Computed values

At the r²SCAN level, orthorhombic YPtNi3Pd (Imma) shows an E_form of -0.46 eV/atom.
According to PET-OMAD-S (machine-learned potential), Zn2SnPbAs2Sb2 (Ama2) has an E_form of 0.01 eV/atom.
According to r2SCAN+D3(BJ), monoclinic C7H5FO2 (P21) has an E_form of -0.39 eV/atom.
According to vdW-DF-cx, Co3CuInSn (P3m1) has an E_form of 0.16 eV/atom.
At the RPA@r2SCAN level, hexagonal BaPt (P63/mmc) (remark: doubtful: it includes the strain energy of another functional's geometry) shows an E_form of -0.80 eV/atom.
At the RPA@r2SCAN level, hexagonal YRh3B2 (P6/mmm) shows an E_form of -0.73 eV/atom.
At the HSE level, orthorhombic ordered W3Te0.5S1.5 (Amm2) (remark: doubtful: it includes the strain energy of another functional's geometry) shows an E_form of 0.14 eV/atom.
According to DFT-LDA, monoclinic HfV3Co4Si4 (Pm) (remark: doubtful: it includes the strain energy of another functional's geometry) has an E_form of -0.72 eV/atom.
At the HSE level, tetragonal TiNbCo2Si4 (P-4m2) (remark: doubtful: it includes the strain energy of another functional's geometry) shows an E_form of -0.26 eV/atom.
According to MACE-MPA-0 (machine-learned potential), OsP6O12 (R-3) (remark: doubtful: it includes the strain energy of another functional's geometry) has an E_form of -1.56 eV/atom.
At the r²SCAN level, orthorhombic ordered In0.25Al0.75P0.75As0.25 (Pmm2) shows an E_form of -0.61 eV/atom.
At the r²SCAN level, trigonal Ti6Al2O (P-3m1) shows an E_form of -0.94 eV/atom.